At the GGA-PBE level, the (11-20) surface of w-BN [P63mc] (6.4 Å film) (remark: doubtful: it includes the strain energy of another functional's geometry) shows a surface formation energy of 2.24 J/m^2. At the MACE-MPA-0 (machine-learned potential) level, the (11-20) surface plane of TaFeN2 [#187] (4.4 Å film) shows a surface formation energy of 1.57 J/m^2. At the LDA level, the (001) surface plane of CuAl [#12] (21.6 Å film) (remark: doubtful: it includes the strain energy of another functional's geometry) shows a surface formation energy of 1.24 J/m^2. According to GGA-PBE, the (110) surface plane of schiavinatoite (BNbO4) (6.7 Å film) has a surface formation energy of 1.22 J/m^2. According to GGA-PBEsol, the (11-20) surface plane of NaSbTe2 [#166] (8.7 Å film) has a surface formation energy of 0.32 J/m^2. At the GGA-PBE level, the (100) surface plane of Ni7RuSi4 [#12] (5.1 Å film) (remark: doubtful: it includes the strain energy of another functional's geometry) shows a surface formation energy of 2.03 J/m^2. At the LDA level, the (10-10) surface plane of hexagonal BiNa3 [#194] (14.0 Å film) (remark: doubtful: it includes the strain energy of another functional's geometry) shows a surface formation energy of 0.64 J/m^2. According to GGA-PBE, the (010) surface plane of Al4GaP4As [#8] (3.9 Å film) has a surface formation energy of 0.65 J/m^2. According to GGA-PBEsol, the (11-20) surface plane of GaIn4Sb5 [#160] (9.1 Å film) has a surface formation energy of 0.43 J/m^2. According to GGA-PBEsol, the (110) surface plane of NbTaC2 [#123] (6.6 Å film) (remark: doubtful: it includes the strain energy of another functional's geometry) has a surface formation energy of 1.91 J/m^2. According to EAM (force field), the (001) surface plane of CuNi3Pt2 [#10] (18.7 Å film) has a surface formation energy of 2.57 J/m^2. According to PET-OMat-S (machine-learned potential), the (11-20) surface plane of Ni3Ge2 [#187] (3.9 Å film) has a surface formation energy of 1.16 J/m^2. According to LDA, the (110) surface of beta-Y2Si2O7 [C2/m] (5.4 Å film) (remark: doubtful: it includes the strain energy of another functional's geometry) has a surface formation energy of 1.48 J/m^2. According to r²SCAN, the (010) surface plane of NbTa2CN2 [#38] (13.7 Å film) has a surface formation energy of 3.36 J/m^2. According to PET-OMAD-S (machine-learned potential), the (100) surface of InAlN2 [Pna21] (8.6 Å film) has a surface formation energy of 1.71 J/m^2. At the GGA-PBE level, the (11-20) surface plane of Zn5S3Se2 [#160] (5.8 Å film) (remark: doubtful: it includes the strain energy of another functional's geometry) shows a surface formation energy of 0.37 J/m^2.